crystal & symmetry & system & method & result \\
\hline
Ga4Al3P6As & R3m, no. 160 & - & r²SCAN & ΔE_f -0.60 eV atom⁻¹ \\
C5H8N4O4 & Cc, no. 9 & at 2 GPa & MGGAC & direction-averaged hole mass m_h (harmonic mean) 3.042 mₑ \\
C2H12Al2N2 & P21/c, no. 14 & - & rVV10 & calculated E_g 4.34 eV \\
AgSrTeBr & P4/nmm, no. 129 & - & PET-OMat-S (machine-learned potential) & G_H 11.51 GPa; Hill-averaged Young's modulus 30.58 GPa; C11 53.72 GPa; C12 20.67 GPa; C13 24.34 GPa; C33 30.46 GPa \\